Simulation summary

amorphous InGaZnO4 of low density (5.24 g/cm³), O atom (neighbours Zn at 1.87 Å (which has 3 O), Zn at 1.98 Å (4 O), Zn at 2.08 Å (4 O), In at 2.20 Å (3 O); 2.55 Å from the defect) at an O vacancy (charge 0; the missing O was bonded to 3 In and 1 Zn; nearest metals In at 1.5 Å, In at 2.0 Å, Zn at 2.8 Å, In at 2.8 Å and In at 3.3 Å) by HSE06 ΔSCF on r²SCAN geometries (remark: not checked against measurements; a learned potential made the glass) => ΔE_B(O 1s) with respect to the pristine-film O average 0.00 eV